{"formula": "HfTaSe₂Te₂", "sg": "Cm", "case": "sheet, 2L", "xc": "HSE03", "remark": "doubtful", "WF [eV]": 4.52}
{"formula": "CaTi₂Ir₂", "sg": "I4/mmm", "case": "(100) slab, thickness t = 4.2 Å", "xc": "DFT-HSE06", "WF [eV]": 3.27}
{"formula": "AuCu₃In", "sg": "Imma", "case": "(001) slab, thickness t = 19.1 Å", "xc": "r2SCAN+SOC", "WF [eV]": 4.32}
{"formula": "Zr2AuC", "sg": "Cmcm", "case": "(100) surface, 6.5 Å film", "xc": "AM05", "WF [eV]": 2.95}
{"formula": "Pd₃Se₄", "sg": "C2/m", "case": "(110) slab, thickness t = 10.9 Å", "xc": "DFT-PBEsol", "WF [eV]": 5.19}
{"formula": "Co₂ZnSi", "sg": "P4/mmm", "case": "(110) slab, thickness t = 15.2 Å", "xc": "DFT-HSE06", "WF [eV]": 4.72}
{"formula": "CaZnPb", "case": "(10-10) film, film thickness ~12 Å", "xc": "DFT-r2SCAN", "remark": "doubtful", "WF [eV]": 4.10}
{"formula": "Ta₃Al₂C", "sg": "P4₁32", "case": "(001) slab, thickness t = 5.3 Å", "xc": "DFT (LDA)", "WF [eV]": 3.86}
{"formula": "Pt₂Pd₇", "sg": "P-62m", "case": "(10-10) slab, thickness t = 13.1 Å", "xc": "r2SCAN+SOC", "WF [eV]": 5.41}
{"formula": "Ir₂Co₂NiAl₅", "case": "(110) film, ~8 Å thick ({101} of the parent tetragonal lattice), outermost Al replaced by Si", "xc": "DFT-r2SCAN", "WF [eV]": 4.63}
{"formula": "TiPt₈", "case": "(100) film, ~8 Å thick, outermost Pt replaced by Pd", "xc": "DFT-PBEsol", "WF [eV]": 4.81}
{"formula": "CaPt₂GaSi", "sg": "P4/nmm", "case": "(100) slab, thickness t = 4.1 Å", "xc": "rev-vdW-DF2", "WF [eV]": 3.89}
{"formula": "Hg2As3Br", "sg": "C2/c", "case": "(010) surface, 9.3 Å film", "xc": "DFT (LDA)", "WF [eV]": 5.49}
{"formula": "Pt3Se4Te2", "case": "In substituting for Pt (next to 3 Se and 3 Te) in a sheet, 1 in 9", "xc": "DFT-r2SCAN", "remark": "doubtful", "WF [eV]": 5.18}
{"formula": "ZrPtSi", "sg": "P-62m", "case": "(10-10) slab, thickness t = 3.8 Å", "xc": "DFT-PBEsol", "WF [eV]": 4.78}
{"formula": "Nb₃Au", "sg": "P4/mmm", "case": "(110) slab, thickness t = 4.8 Å", "xc": "HISS", "WF [eV]": 4.30}
{"formula": "NbV₂Ga₂", "case": "(001) film, ~10 Å thick ({110} of the parent tetragonal lattice), outermost V replaced by W", "xc": "DFT (LDA)", "WF [eV]": 4.59}
{"formula": "HfCu₄Zn₄", "sg": "I4/mmm", "case": "(110) slab, thickness t = 11.9 Å", "xc": "N12", "WF [eV]": 4.08}
{"formula": "Pd₈AgZn₂", "sg": "Immm", "case": "(001) slab, thickness t = 11.9 Å", "xc": "optB88-vdW", "WF [eV]": 5.25}
{"formula": "MgNi", "sg": "P6₃/mmc", "case": "(10-10) slab, thickness t = 4.3 Å", "xc": "DFT-PBEsol", "WF [eV]": 3.79}
{"formula": "anti-post-perovskite V₃PN", "case": "(110) slab, thickness t = 8.8 Å", "xc": "DFT-r2SCAN", "WF [eV]": 3.93}
{"formula": "UCuPO", "sg": "P4/nmm", "case": "(100) slab, thickness t = 5.6 Å", "xc": "DFT-PBEsol", "WF [eV]": 3.82}
{"formula": "Co₂Al₃", "sg": "I4/mmm", "case": "(001) slab, thickness t = 14.1 Å", "xc": "DFT-HSE06", "WF [eV]": 3.75}
{"formula": "Ti4Ru5Ge", "sg": "P4/mmm", "case": "(101) surface, 11.9 Å film", "xc": "v2-sregTM", "WF [eV]": 3.76}